At the HISS level, S$_{\mathrm{Cl}}$ (site 3 of 3) in a sheet of VNICl$_3$ (16.7% S) shows a calculated HOMO-LUMO gap of 0.000 eV.
At the vdW-DF-cx level, V$_{\mathrm{Te}}$ (q = 0) (site 1 of 5) in W$_3$MoS$_3$Te$_5$ in P1 (24-atom cell) shows a calculated HOMO-LUMO gap of 0.000 eV.
According to DFT (PBEsol), Cu$_{\mathrm{V}}$ in orthorhombic vanadium(V) oxide in Pmmn (1 in 8) has a calculated HOMO-LUMO gap of 0.000 eV.
At the TASK level, an atomically thin sheet of SbSe$_2$ shows a calculated HOMO-LUMO gap of 0.000 eV.
At the DFT (PBEsol) level, Sb$_{\mathrm{Pb}}$ (site 3 of 6) in Pb$_6$SnSe$_4$Te$_3$ in Cm (1 in 18) shows a calculated HOMO-LUMO gap of 0.000 eV.
At the HSE06 hybrid DFT level, As$_{\mathrm{S}}$ (next to 6 Pb) in Pb$_6$SnS$_7$ in R$\bar{3}$ (1 in 28) shows a calculated HOMO-LUMO gap of 0.000 eV.
According to DD-RSH-CAM, V$_{\mathrm{Zn}}$ (q = 0) (site 2 of 5) in Mg$_2$CdZn$_5$O$_8$ in P3m1 (64-atom cell) has a calculated HOMO-LUMO gap of 1.554 eV, a total spin magnetic moment of the cell of 2 μ_B and a maximum local spin moment of 0.647 μ_B.
According to r2SCAN+D3(BJ)-ATM, F$_{\mathrm{i}}$ (q = 0) in Sn$_3$Ge$_{12}$Si in P3m1 (48-atom cell) has a calculated HOMO-LUMO gap of 0.000 eV.
At the LC-ωPBE level, Cl$_{\mathrm{F}}$ (site 4 of 5) in NaZr$_2$VF$_{11}$ in C2/m (1 in 22) shows a calculated HOMO-LUMO gap of 8.800 eV, a total spin magnetic moment of the cell of 6 μ_B and a maximum local spin moment of 2.448 μ_B.
At the r2SCAN meta-GGA level, Li$_{\mathrm{i}}$ (q = 0) in CsAgPbF$_6$ in P312 (27-atom cell) shows a calculated HOMO-LUMO gap of 0.356 eV.
At the HSE06 hybrid DFT level, Sc$_7$NiI$_{12}$ in R$\bar{3}$ shows a calculated HOMO-LUMO gap of 1.048 eV and a maximum local spin moment of 0.664 μ_B.
At the HSE06 hybrid DFT level, V$_{\mathrm{O}}$ (q = 0) (site 3 of 4) in Hf$_2$TiSiO$_8$ in Cmm2 (24-atom cell) shows a calculated HOMO-LUMO gap of 2.124 eV, a total spin magnetic moment of the cell of 2 μ_B and a maximum local spin moment of 0.877 μ_B.
According to DFT (PBEsol), As substituting for S in Ag2HgSiSSe3 in Cm (1 in 4) has a calculated HOMO-LUMO gap of 0.000 eV.
According to DFT-LDA, Sb substituting for Ge (site 5 of 5) in GeC in P3m1 (20% Sb) has a calculated HOMO-LUMO gap of 0.048 eV.
At the PBEsol+D3 level, N$_{\mathrm{O}}$ (4-fold site) in NaC$_2$O$_2$ in P2$_1$/c (12.5% N) shows a calculated HOMO-LUMO gap of 0.518 eV.
At the revTPSS level, Sb$_{\mathrm{Sn}}$ in a sheet of SnGeSe$_4$ (1 in 4) shows a calculated HOMO-LUMO gap of 0.000 eV.